First-principles data

At the LDA level, neutral vanadium on the Mo site (site 2 of 3) in TaVMo6 [P4/mmm, No. 123] (32-site supercell) shows a density of states within about 0.4 eV of the Fermi energy of 0.570 states/eV per atom.